orthorhombic Ba2AuSn3 in Fmmm by r2SCAN → density 6.77 g/cm³
triclinic Na2Co(CO3)2 in P-1 by r2SCAN+U → field gradient Vzz (Na) 0.035 ×10²¹ V/m², field gradient's asymmetry (Na) 0.73, quadrupole coupling size (Na) 0.088 MHz, highest NQR line (Na) 0.048 MHz, field gradient Vzz (Co) 9.31 ×10²¹ V/m², field gradient's asymmetry (Co) 0.40
Ca3Ag2 in Immm by r2SCAN → mean Bader basin volume (Ca) 18.0 Å³, mean Bader basin volume (Ag) 46.0 Å³
tetragonal BaBe2As2 in I4/mmm by HSE06 → computed least direct gap 0.81 eV, computed band gap with spin-orbit coupling 0.56 eV, computed least direct gap with spin-orbit coupling 0.68 eV
monoclinic RhV2S6 in C2/m by r2SCAN+rVV10 → formation energy -0.77 eV per atom
tetragonal LaAgGa6 in P4/mmm by r2SCAN → permittivity at 633 nm (ε1) -1.2, permittivity at 633 nm (ε2) 22
rhombohedral ZrNF in R-3m by r2SCAN shifted to the HSE06 gap → onset of direct absorption at 1 per μm 3.55 eV, computed onset above band gap 0.36 eV, onset of direct absorption at 10 per μm 4.50 eV, direct absorption at 589 nm 0.00 per μm, efficiency of an ideal solar cell 0.5 μm thick by direct absorption 1.7 %
ScInSn2 in P4/mmm by r2SCAN → unscreened plasma energy of free electrons 5.85 eV, least unscreened plasma energy over polarisations 5.80 eV, lowest plasmon 13.35 eV, plasmonic quality −ε1/ε2 at 633 nm 0.77, sunlight absorbed by an opaque piece 29 %, daylight through a 10 nm film 25 %
triclinic C3H6N8Na2O4 in P-1 by HSE06 → computed band gap 4.36 eV
monoclinic Y6CO2N3 in C2/m by r2SCAN → shear modulus 117 GPa, Young's modulus 282 GPa, Poisson ratio 0.20, density 5.84 g/cm³, hydrostatic bulk modulus 159 GPa, universal anisotropy index 0.01
monoclinic LiBH4·H2O in P21/c by r2SCAN+rVV10 → bulk over shear modulus 2.53, longitudinal sound speed 5.02 km/s, transverse sound speed 2.55 km/s, mean sound speed 2.86 km/s, Debye temperature 412 K, minimum lattice thermal conductivity 1.3 W/(m K)
tetragonal Ti6Ga2C in P4/mmm by r2SCAN → nearest neighbours (Ti–C) 2.07 Å, nearest neighbours (Ti–Ti) 2.79 Å, nearest neighbours (Ti–Ga) 2.86 Å